We ran LDA on BaSrOsH6 in F-43m and found that its formation enthalpy is -0.69 eV/atom.